Calculated properties

Calculations on the band of the antisymmetric C-H stretch of CH3 bonded to N (mixed with the symmetric C-H stretch of CH3 bonded to C; 2 modes per cell) at the reacting site before the step O-Hf(NEtMe)(OH)2* + H2O → O-Hf(OH)3* + HNEtMe (earlier: Hf(NEtMe)4 binds at O-H and loses NEtMe as HNEtMe, then H2O replaces the grafted group's NEtMe with OH, releasing HNEtMe (twice)) on Q³ α-cristobalite SiO2(101) surface (4.9 SiOH nm⁻²) (1.6 nm² cell) with r²SCAN+rVV10 (remark: such values missed their lab check in r2SCAN+rVV10) yield an intensity-weighted average harmonic wavenumber of 3030 cm^-1, an anharmonic wavenumber estimated from a Morse potential of 2900 cm^-1 and a harmonic wavenumber ν̃ of the deuterated analogue (D instead of H) of 2246 cm^-1.